pyrochlore iridate Y2Ir2O7 | r²SCAN | site moments (Ir) 0.50 μB
SrGdSi4N7 [No. 186] | r²SCAN | site moments (Gd) 6.85 μB
CaMn3V4O12 [Im-3] | r²SCAN | site moments (Mn) 3.54 μB | site moments (V) 1.26 μB
NiCo5S8 [No. 216] | r²SCAN | site moments (Ni) -0.69 μB
C8H10CoN4O6S2 [No. 2] | r²SCAN+rVV10 | site moments (Co) 2.53 μB
CsCl-type TiCo | r²SCAN | site moments (Ti) -0.27 μB | site moments (Co) 1.40 μB
CuPdF4 [P21/c] | r²SCAN+rVV10 | site moments (Cu) 0.71 μB | site moments (Pd) 0.05 μB
tungsten(IV) oxide (WO2) [No. 225] | r²SCAN+U | site moments (W) 1.14 μB
strontium iron molybdenum oxide (Sr2FeMoO6) [No. 225] | r²SCAN | site moments (Fe) 3.74 μB | site moments (Mo) -0.29 μB | site moments (O) 0.09 μB
Mn2CoAl [No. 216] | r²SCAN | site moments (Co) 1.47 μB
CuNi2O4 [No. 227] | r²SCAN | site moments (Cu) -0.46 μB | site moments (Ni) 0.82 μB | site moments (O) -0.06 μB
perovskite YTiO3 [Pnma] | r²SCAN+U | site moments (Ti) 0.68 μB [expt.: ordered moment 0.77 μB (powder, for Ti, low temperature, neutron diffraction)]
WMoO4 [Cmmm] | r²SCAN+U | site moments (W) 0.55 μB | site moments (Mo) 1.74 μB
Ba2VO4 [No. 14] | r²SCAN+U | site moments (V) 0.69 μB
MnRh3Ga2 [No. 164] | r²SCAN | site moments (Mn) 3.92 μB
FeSb2O6 [No. 136] | r²SCAN | site moments (Fe) 3.54 μB
CuCoF6 [No. 2] | r²SCAN+U | site moments (Cu) -1.18 μB | site moments (Co) 3.08 μB
ScTiCoNi [F-43m] | r²SCAN | site moments (Sc) -0.11 μB | site moments (Ti) -0.07 μB | site moments (Co) 1.45 μB | site moments (Ni) 0.59 μB
Ba3Ti2O6 [No. 139] | r²SCAN+U | site moments (Ti) 0.33 μB
Heusler Cu2MnSn | r²SCAN | site moments (Mn) 3.98 μB [expt.: ordered moment 4.1 μB (Heusler, for Mn)]
Ti3W [No. 225] | r²SCAN | site moments (W) -0.42 μB
U2IrC2 [No. 139] | r²SCAN | site moments (U) 1.15 μB | site moments (Ir) -0.22 μB | site moments (C) -0.13 μB